Computed values

[r2SCAN] BaCaLa2Rh in P4/mmm, No. 123: Ba 5p orbital occupancy per atom = 5.9, centre of gravity of the occupied Ba 5p states with respect to the Fermi energy = -14.43 eV, La 5d orbital occupancy per atom = 2.3, centre of gravity of the occupied La 5d states with respect to the Fermi energy = -1.39 eV, La 4f orbital occupancy per atom = 0.2, centre of gravity of the occupied La 4f states with respect to the Fermi energy = -1.79 eV
[r2SCAN] Ni5GaB in P4/mmm: R at λ = 450 nm = 60 %, R at λ = 550 nm = 63 %, R at λ = 633 nm = 64 %, R at λ = 650 nm = 64 %
[r2SCAN] Na2LiNpS4 in P2/m, No. 10: Np 6d orbital occupancy per atom = 2.6, Np 5f orbital occupancy per atom = 3.9, neptunium 5f band centre (filled states only, valence band top at zero) = -1.08 eV, S 3p orbital occupancy per atom = 4.7, sulfur 3p band centre (filled states only, valence band top at zero) = -1.89 eV
[r2SCAN] ZrInAl2 in I-4m2, No. 119: compression modulus = 101 GPa
[r2SCAN+rVV10] GeSb4Se7 in P-3m1, No. 164: compression modulus = 38 GPa
[r2SCAN+U] TiNbO4 in C2/m, No. 12: elastic constant C11 = 238 GPa, elastic constant C12 = 132 GPa, elastic constant C13 = 101 GPa, elastic constant C22 = 326 GPa, elastic constant C23 = 89.4 GPa, elastic constant C33 = 293 GPa
[r2SCAN+rVV10] BaRh2Bi2 in P21/m, No. 11: shear modulus = 24.5 GPa, E = 67.3 GPa, ν = 0.37, ρ_calc = 10.2 g/cc, bulk modulus = 86.4 GPa, universal elastic anisotropy (A_U) = 0.78
[r2SCAN] Ca2PtAu3Ga4 in P-4m2, No. 115: N_3d(E_F) of Ca in states/(eV·Ca atom) = 0.36, N_5d(E_F) of Pt in states/(eV·Pt atom) = 0.34, N_5d(E_F) of Au in states/(eV·Au atom) = 0.10, N_4s(E_F) of Ga in states/(eV·Ga atom) = 0.047, N_4p(E_F) of Ga in states/(eV·Ga atom) = 0.46